TiZnPb2 (space group P4/mmm) by DFT-PBEsol → lowest zone-center optical phonon frequency (negative if imaginary) -35.85 1/cm
V4MoSi3 (space group I4/mcm) by SevenNet-l3i5 (machine-learned potential) → lowest zone-center optical phonon frequency (negative if imaginary) 61.94 1/cm
LuWO4 (space group Cmmm) by PET-OMAD-S (machine-learned potential) (remark: doubtful: it relaxed to a cell whose proportions differ from the given one's by over 8%) → lowest zone-center optical phonon frequency (negative if imaginary) 71.63 1/cm
Nb2WO8 (space group Cm) by PET-OMat-S (machine-learned potential) → lowest zone-center optical phonon frequency (negative if imaginary) 40.75 1/cm
CsIO3 (space group R3m), under biaxial strain of -1.6% in the (0001) plane by DFT-r2SCAN → lowest zone-center optical phonon frequency (negative if imaginary) 80.64 1/cm
FrAg3S2 (space group P-3m1) by DFT-PBEsol → lowest zone-center optical phonon frequency (negative if imaginary) 40.46 1/cm, mean clamped-ion dielectric constant 4.907, polarization-averaged long-wavelength refractive index 2.215, birefringence (ne − no) -0.399
Sr4Cd5La (space group P4/mmm) by DFT-PBEsol → lowest zone-center optical phonon frequency (negative if imaginary) 33.20 1/cm
UFe2P2 (space group P4/nmm) by DFT-PBEsol → lowest zone-center optical phonon frequency (negative if imaginary) 72.55 1/cm
C10H8N2S (space group P-1) by rVV10 → lowest zone-center optical phonon frequency (negative if imaginary) 57.22 1/cm
YInAl2O6 (space group Cm) by DFT-PBEsol → lowest zone-center optical phonon frequency (negative if imaginary) 57.00 1/cm, mean clamped-ion dielectric constant 4.064, polarization-averaged long-wavelength refractive index 2.016
CuCdZn5O7 (space group R3m) by MACE-MPA-0 (machine-learned potential) → lowest zone-center optical phonon frequency (negative if imaginary) 29.58 1/cm
ZrNb2WC4 (space group R3m) by PET-OMAD-S (machine-learned potential) → lowest zone-center optical phonon frequency (negative if imaginary) 83.59 1/cm
CdLaCuAsP (space group Cm) by PET-OMAD-S (machine-learned potential) → lowest zone-center optical phonon frequency (negative if imaginary) 40.18 1/cm
Nb3WMo4 (space group P4/mmm) by DFT-HSE06 → lowest zone-center optical phonon frequency (negative if imaginary) 59.86 1/cm
ScTiNi (space group Pnma) by SevenNet-l3i5 (machine-learned potential) (remark: doubtful: it relaxed to a cell whose proportions differ from the given one's by over 8%) → lowest zone-center optical phonon frequency (negative if imaginary) 94.75 1/cm
Y4STe5 (space group C2/m) by MACE-MPA-0 (machine-learned potential) → lowest zone-center optical phonon frequency (negative if imaginary) 44.00 1/cm